First-principles data

gaseous Si(NMe2)2(OiPr), name: bis(dimethylamido)(isopropoxo)silicon by B2GP-PLYP-D3(BJ)//ωB97X-D3(BJ) (remark: not checked against measurements) → IE_v 6.60 eV, adiabatic ionisation potential (AIP) 5.08 eV, electron affinity at the fixed neutral geometry 0.23 eV, adiabatic EA 1.06 eV, anion vertical detachment energy 1.75 eV
gaseous Ni(CO)2(PH3), name: dicarbonyl(phosphine)nickel by ωB97M-V//ωB97X-D3(BJ) (remark: not checked against measurements; unsure, as CCSD(T) disagrees; the double hybrid and the other functionals disagree) → IE_v 7.53 eV, adiabatic ionisation potential (AIP) 6.89 eV
gaseous RhI, name: rhodium monoiodide by B2GP-PLYP-D3(BJ)//ωB97X-D3(BJ) (remark: not checked against measurements; includes a large, rough spin-orbit shift) → IE_v 8.29 eV
gaseous Zr(OH), name: hydroxozirconium by PBE0-D3(BJ)//ωB97X-D3(BJ) (remark: not checked against measurements) → IE_v 6.01 eV, adiabatic ionisation potential (AIP) 5.99 eV, electron affinity at the fixed neutral geometry 0.53 eV, adiabatic EA 0.64 eV, anion vertical detachment energy 0.75 eV
gaseous ReO2Cl, name: chlorodioxorhenium by CCSD(T)//ωB97X-D3(BJ) (remark: not checked against measurements) → IE_v 9.91 eV, adiabatic ionisation potential (AIP) 9.80 eV, electron affinity at the fixed neutral geometry 2.08 eV, adiabatic EA 2.39 eV, anion vertical detachment energy 2.61 eV
gaseous La(iPrCp), name: (isopropylcyclopentadienyl)lanthanum by r2SCAN-D4//ωB97X-D3(BJ) (remark: not checked against measurements; a ground state's spin is unsure; not a one-electron transition, so may not be a spectrum's first strong band) → IE_v 4.83 eV
gaseous CF3CH2I, name: 1,1,1-trifluoro-2-iodoethane by B2GP-PLYP-D3(BJ)//ωB97X-D3(BJ) → IE_v 9.85 eV, adiabatic ionisation potential (AIP) 9.76 eV
gaseous ReCl3, name: rhenium trichloride by ωB97M-V//ωB97X-D3(BJ) (remark: not checked against measurements) → IE_v 8.99 eV, adiabatic ionisation potential (AIP) 8.33 eV, electron affinity at the fixed neutral geometry 2.56 eV
gaseous GaMe2(iPr), name: isopropyldimethylgallium by B2GP-PLYP-D3(BJ)//ωB97X-D3(BJ) → IE_v 8.68 eV
gaseous CuF2, name: copper difluoride by B2GP-PLYP-D3(BJ)//ωB97X-D3(BJ) → IE_v 13.35 eV
gaseous YO(OH), name: hydroxooxoyttrium by PBE0-D3(BJ)//ωB97X-D3(BJ) (remark: not checked against measurements) → IE_v 8.57 eV, adiabatic ionisation potential (AIP) 7.97 eV, electron affinity at the fixed neutral geometry 0.98 eV, adiabatic EA 1.05 eV, anion vertical detachment energy 1.11 eV
gaseous SnMe3(OSiMe3), name: trimethyl(trimethylsiloxo)tin by ωB97M-V//ωB97X-D3(BJ) (remark: not checked against measurements) → IE_v 9.35 eV, adiabatic ionisation potential (AIP) 8.63 eV